Calculated properties

formula & case & functional & remark & core-level C 1s binding-energy shift (relative to C bonded to 2 F and C in gaseous C4F6) [eV] \\
\hline
pristine ($\bar{1}$11) facet of m-HfO$_2$ & C atom (bonded to 2 F and C, and to Hf of the surface) of intact adsorbed hexafluorobutadiene, coverage 0.76 × 10¹⁴ cm⁻² & HSE06 ΔSCF on r²SCAN+rVV10 geometries & not checked against measurements; at best metastable, as a reacted form is lower & -2.84 \\